Computed values

Crystal	Symmetry	System	Method	Remark	Result
Ru(0001) with O adatoms occupying 25% of the hcp hollow sites in a (2×2) array	-	reaction RuCp2 → Ru(C5H5)* + C5H5* (RuCp2 = bis(cyclopentadienyl)ruthenium), lateral cell area 1.01 nm², under 10 Pa of gas	transition-state theory on rev-vdW-DF2//r2SCAN+rVV10	this method missed its lab check on sticking probabilities; the saddle covers only part of the step; with estimated vibrations	lg(k/s⁻¹) for the reaction starting from the adsorbed state, 250 °C 5.1
indium gallium zinc oxide	No. 10	O_i–O_i center, Ga and Zn ordered in rows, charge -2, on the O site with 2 Ga at 1.89 to 1.90 Å and 2 Zn at 1.99 to 2.34 Å, atom: O with 1 O at 1.50 Å, 1 Ga at 1.91 Å and 2 Zn at 2.08 to 2.23 Å, part of the defect	PBEsol ΔSCF on r2SCAN geometries	such values missed their lab check; less sure, as charge may have moved towards the hole	ΔEB(O 1s) relative to the perfect-crystal O site average 0.80 eV
amorphous SiO2 with 4.1 OH/nm²	-	reaction [C2H3O2]* + Ru(EtCp)(NC4H4) → EtCp* + [C2H3O2]Ru(NC4H4) (Ru(EtCp)(NC4H4) = (ethylcyclopentadienyl)(pyrrolyl)ruthenium) at a full inhibitor layer of acetic acid (bound by AcOH + OH* → C2H3O2* + H2O; 3.4 per nm²), lateral cell area 1.45 nm², under 10 Pa of gas	transition-state theory on r2SCAN+rVV10	not checked against measurements; a higher saddle may lie on the way; from a constrained structure, not a true saddle; one patch of a glass that a learned potential made; the slab has a lower form; with estimated vibrations	lg(A/s⁻¹) for the forward reaction of the adsorbed reactant, T = 250 °C 11.8; lg(k/s⁻¹) for the reaction starting from the adsorbed state, 250 °C -14.0
H3PO4-induced splitting of SiF3-OSiH3 (SiO2 model cluster) at its Si–O bond with H3O⁺ as co-reactant under aqueous conditions	-	3 additional explicit water molecules, 1 M preassociated etchant, associative pathway	B3LYP-D4/C-PCM	this method missed its lab check; rough, as its top isn't a saddle	free energy rise between the two structures that determine the ωB97M-V barrier (25 °C) 45.9 kJ/mol
gaseous Sc(SiH3)Cl2	-	name: dichloro(silyl)scandium	ωB97M-V//ωB97X-D3(BJ)	-	contribution of silicon 3p atomic orbitals to the molecular orbital that loses an electron on vertical ionization 60 %; contribution of scandium 3d atomic orbitals to the molecular orbital that loses an electron on vertical ionization 11 %; contribution of hydrogen 1s atomic orbitals to the molecular orbital that loses an electron on vertical ionization 10 %; contribution of scandium 4s atomic orbitals to the molecular orbital that loses an electron on vertical ionization 7 %; fraction of the orbital vacated by vertical ionization not spanned by the occupied free-atom shells 7 %; root-mean-square (RMS) radius of the orbital from which the electron is removed in vertical ionization 1.7 Å
freestanding HfO2 membrane with (112) faces and 8 cation layers, derived from the tetragonal P42/nmc polymorph	-	2 adsorbed H2O per face per 36 Å² surface unit cell, indices based on a 3.6 × 3.6 × 5.2 Å unit cell	r2SCAN+rVV10	not checked against measurements; it may have no barrier to the lower form; only metastable	effective coordination number (ECoN) of cation layer 1, counted from the surface (average of the two surfaces) 6.6; effective coordination number (ECoN) of cation layer 2, counted from the surface (average of the two surfaces) 6.2; effective coordination number (ECoN) of cation layer 3, counted from the surface (average of the two surfaces) 7.1; effective coordination number (ECoN) of cation layer 4, counted from the surface (average of the two surfaces) 6.6
rhodium aluminide	No. 221	freestanding 0.81-nm-diameter nanowire oriented along the [111] direction, 20 atoms/cell, cell formula Al10Rh10	PBEsol on rescaled r2SCAN geometries	this method missed its lab check on elements' work functions	work function Φ 4.49 eV
a-In–Ga–Zn–O with cation ratio In:Ga:Zn = 3:1:1	-	O atom (bonded to 3 In at 2.06 to 2.14 Å), pristine structure from quench run 1	LAK on r2SCAN geometries	such values missed their lab check; a learned potential made the glass	C_Q (e²qQ/h) of ¹⁷O 4.55 MHz
gas-phase dissociative electron attachment e⁻ + La(iPrCp)2 → La(iPrCp)⁻ + iPrCp	-	-	r2SCAN-D4//ωB97X-D3(BJ)	not checked against measurements	thermodynamic energy threshold E_thr at 0 K 3.40 eV
cubic Y2O3	Ia-3	Mn on Y's site, in its lowest form at each charge	DD-r2SCAN	not checked against measurements	(0/1−) CTL above the VBM 3.29 eV; pressure coefficient of the (0/-1) charge transition level with respect to the valence band edge 53 meV/GPa; pressure coefficient of the (0/-1) transition level relative to the conduction band, as depth below the CBM -24 meV/GPa
amorphous phase of AuAl	-	static configuration from a melt quench	PBEsol + Kubo-Greenwood	the same calculation in r2SCAN missed its lab check on glasses; a learned potential made the glass	electrical resistivity in the T → 0 limit 85.8 μΩ cm
bare (110) face of molybdenum	-	reaction SiMe3(OMe) → SiMe3* + OMe* (SiMe3(OMe) = methoxytrimethylsilane), 1.12 nm² of surface per supercell	RPBE//r2SCAN+rVV10	r2SCAN+rVV10 missed its lab check on barriers	activation energy from the adsorbed state 0.78 eV; energy of the transition state with respect to the separated reactants 1.18 eV
gaseous MoCl3(OEt)⁻	-	anion of: trichloro(ethoxo)molybdenum	ωB97M-V//ωB97X-D3(BJ)	-	spin multiplicity of the ground state 4
bare (111) face of copper	-	bis(ethylcyclopentadienyl)ruthenium adsorbed on a full inhibitor layer of methanesulfonic acid (bound by MeSO3H → CH3SO3* + ½ H2; 5.4 per nm²), 1.48 nm² of surface per supercell	r2SCAN+rVV10	the reference layer relaxed to a lower form	d(H_mol···O_inh), shortest 2.25 Å; height of the precursor's Ru relative to the undisturbed layer's topmost non-H atom 3.7 Å; Bader charge of the adsorbate 0.01 e
Si(110) covered with hydrogen except at the reacting site	-	band of the antisymmetric Ge-H stretch of GeH3 bonded to Si (one mode per cell) at the reacting site before the step GeH3* → GeH* + H2(g) (at two bonded surface atoms (Si-GeH3 and Si-H)), computational cell 1.3 nm² in area	PBEsol	-	avg. bond length (stretching bonds) 1.539 Å
dissociation of adsorbed cyclo[C(CH2CH3)(SiI)CHCHCHCH] into adsorbed EtCp and SiI on the Ru/Si-terminated (110) surface of CsCl-type RuSi	-	-	rev-vdW-DF2	-	dTS(C-Si), breaking bond 2.57 Å; TS imaginary mode frequency with a frozen slab (absolute value) 153 cm-1; total net Bader charge of the adsorbed species in the TS geometry 0.04 e; ΔZPE‡ (forward) -0.05 eV
gas-phase dissociative electron attachment e⁻ + IrCp(CO)(N2) → Ir(CO)(N2)⁻ + Cp	-	-	PBE0-D3(BJ)//ωB97X-D3(BJ)	not checked against measurements	thermodynamic energy threshold E_thr at 0 K 1.92 eV
two-atom system of uncharged He and Co in free space	-	lowest-energy state found, ratio of the interatomic potential to the unscreened nuclear repulsion	scalar-relativistic r2SCAN	not checked against measurements	screening function φ(0.25 Å) 0.244; screening function φ(0.3 Å) 0.190; screening function φ(0.35 Å) 0.148; screening function φ(0.4 Å) 0.117
F penetration into Al(111)	-	2.0 F atoms/nm², from the lowest-energy site within 2.15 Å below the surface to the lowest-energy site at a depth of 2.15–4.3 Å	RPBE + harmonic transition-state theory on rescaled rev-vdW-DF2 geometries and vibrations	not checked against measurements	log₁₀(k/s⁻¹) at 200 °C 5.2; log₁₀(k/s⁻¹) at 300 °C 6.4; log₁₀(k/s⁻¹) at 400 °C 7.3
gaseous TaCl4(dmp)	-	name: tetrachloro(3-dimethylaminopropyl)tantalum	ωB97M-V without VV10//ωB97X-D3(BJ)	not checked against measurements	mean electronic polarisability at zero frequency 25.0 Å3
fluorinated m-HfO2(-111) with 18.3 F/nm²	-	top Hf atom (originally bonded to already come out onto the surface, 6.3 Å from its site, and has 6 F) carrying 3 HCOO (the surface has 3 F fewer), rebuilt surface, 1.31 nm² simulation cell	r2SCAN+rVV10	the surface has many rebuilt forms, and lower ones may exist; the surface is metastable, as it has a lower form	q_Bader(Hf) 2.85 e; total Bader charge on the ligands -2.06 e; Δz(Hf), outward positive -0.06 Å; minimum bond length of the Hf atom to the surface 2.05 Å; number of remaining Hf–surface bonds 2
amorphous In-Ga-Zn oxide (In:Ga:Zn = 1:1:4)	-	In atom (with a share of the trapped electrons; neighbours O at 2.19, 2.28, 2.34 and 2.63 Å; nearest metal In at 3.36 Å; 1.83 Å from the defect) at an O vacancy (charge 0; the missing O was bonded to 2 In and 2 Zn; nearest metals In at 1.8 Å, In at 2.2 Å, Zn at 2.4 Å, Zn at 3.0 Å and Zn at 3.4 Å)	r²SCAN	such values missed their lab check, which had only other elements; a learned potential made the glass; it may ionize in a larger cell	C_Q(¹¹⁵In) 301 MHz; EFG asymmetry parameter η 0.52
hexagonal Al5W	P6322, hexagonal	off-center substitutional Cl at the Al site, the 6g Al site	LAK + defect scattering theory	not checked against measurements; only the initial slope, as a whole at.% may add far less	direction-averaged residual resistivity per atomic percent in the dilute limit 27.1 μΩ cm per at.%
iridium	No. 225	substitutional Ge solute on the Ir site at a coherent (111) twin boundary	PBEsol on r2SCAN geometries	not checked against measurements	segregation energy at the site closest to the fault plane (negative = bound) -0.112 eV
Y2RhSi3	P63/mmc	r2SCAN structure	LAK + Boltzmann transport with a constant mean free path	the same calculation in r2SCAN missed its lab check	nH(295 K) from the magnitude of the mean Hall coefficient 0.740 ×10²² cm⁻³; μH/λ at 295 K (mean free path λ in nm) 2.75 cm²/Vs
a-In–Ga–Zn–O with cation ratio In:Ga:Zn = 2:1:2	-	O atom (bonded to 2 In, 1 Ga and 1 Zn at 1.87 to 2.35 Å), pristine structure from quench run 4	LAK on r2SCAN geometries	such values missed their lab check; a learned potential made the glass	C_Q (e²qQ/h) of ¹⁷O -3.29 MHz
cobalt monosilicide	No. 198	unsupported 1.1-nm-thick nanosheet with (100) faces, made, thickness 20 atomic layers, two mixed Co/Si surfaces, each cut 0.87 Å above the underlying Co/Si layer	r²SCAN	not checked against measurements; magnetic here, unlike the bulk, perhaps spuriously	energy per atom relative to the bulk crystal at 0 K 0.244 eV atom⁻¹; excess energy per unit nominal surface area at 0 K 2.03 J m-2
gaseous MnH(CO)3	-	name: tricarbonylhydridomanganese	ωB97M-V//ωB97X-D3(BJ)	spin-contaminated	weight of C-centered 2p orbitals in the relaxed anion's excess-electron orbital 47 %; weight of O-centered 2p orbitals in the relaxed anion's excess-electron orbital 25 %; weight of Mn-centered 3d orbitals in the relaxed anion's excess-electron orbital 23 %; excess-electron orbital weight outside the occupied free-atom shells (relaxed anion) 5 %; root-mean-square (RMS) radius of the orbital occupied by the extra electron in the geometry-optimized anion 1.8 Å
the aqueous cleavage of the Si-O bond of Si(OSiH3)2(CH3)-OSiH3 (a cluster model of a low-k organosilicate) by H2PO4⁻	-	3 further explicit waters, etchant at 1 mol/L, associative path	LC-ωPBE-D3(BJ)/SMD//B3LYP-D4	this method missed its lab check	ΔG of the reactant complex vs. separated reactants (25 °C) 23.6 kJ/mol; free energy of the Si–O bond-forming transition state TS1 relative to the isolated reactants at 25 °C 62.3 kJ/mol; Gibbs energy of the addition intermediate at 25 °C measured from the isolated reactants 55.3 kJ/mol; Gibbs free energy of TS2 (Si–O bond cleavage with H transfer) relative to the separated reactants at 25 °C 74.3 kJ/mol; product-complex free energy at 25 °C, referenced to the free reactants 16.5 kJ/mol
single Sn atom on suspended single-layer 1T-PtSe2 with one V_Se in the top face	-	at the energy maximum along the penetration reaction coordinate	r2SCAN+rVV10	-	z coordinate relative to the sheet's mid-plane 1.12 Å; Bader charge on the Sn atom 0.95 e; local magnetic moment on the Sn atom from Hirshfeld partitioning 0.14 Bohr magnetons; N↑ − N↓ 2 Bohr magnetons; shortest tin–platinum distance 2.53 Å; ΔE_def(sheet) 3.25 eV
amorphous Si3N4 with 4.3 NH2 and 4.3 NH per nm²	-	reaction [C2H3O2]* + Ru(acac)3 → acac* + [C2H3O2]Ru(acac)2 (Ru(acac)3 = tris(acetylacetonato)ruthenium) at a full inhibitor layer of acetic acid (bound by AcOH + NH2* → C2H3O2* + NH3; 4.3 per nm²), 1.16 nm² cell	optB88-vdW//r2SCAN+rVV10	not checked against measurements; from a constrained structure, not a true saddle; its edge-sharing tetrahedra may be unusually reactive; one patch of a glass that a learned potential made; the slab has a lower form	energy of the transition state with respect to the separated reactants 2.86 eV
gas-phase dissociative ionization e⁻ + CNMe → CH2NC⁺ + H + 2 e⁻	-	parent molecule: methyl isocyanide	CCSD(T)//ωB97X-D3(BJ)	-	thermodynamic energy threshold E_thr at 0 K 13.44 eV